First-principles data

Task: estimate the optB88-vdW//r2SCAN+rVV10 result for the reaction Co(C5H5)* + H2 → CoH* + CpH on product state of O-H* + CoCp2 → O-Co(C5H5)* + CpH on a-HfO2 at 6.7 OH nm⁻² (A = 1.19 nm² per cell) (remark: not checked against measurements; a spin crossing wasn't calculated; its electronic state is in doubt; one patch of a glass that a learned potential made; the precursor's own reaction is doubtful; the reference surface relaxed to a lower form).
Answer: transition-state energy relative to the separated reactants 1.22 eV

Q: What does transition-state theory on r2SCAN+rVV10 give for the reaction [C2H5S]* + Ru(EtCp)2 → EtCp* + [C2H5S]Ru(EtCp) (Ru(EtCp)2 = bis(ethylcyclopentadienyl)ruthenium) at a full inhibitor layer of diethyl disulfide (bound by Et2S2 → 2 C2H5S*; 2.8 per nm²), less one molecule per cell, on clean (100) surface of TiN (1.78 nm² surface unit cell, gas-phase pressure of 10 Pa) (remark: not checked against measurements; from a constrained structure, not a true saddle; the constraint may raise the top; with estimated vibrations)?
A: The log10 of the net turnover frequency in s⁻¹ at 150 °C, neglecting competing reactions is -22.8, the log10 of the net turnover frequency in s⁻¹ at 250 °C, neglecting competing reactions is -18.6 and the log10 of the net turnover frequency in s⁻¹ at 350 °C, neglecting competing reactions is -15.7.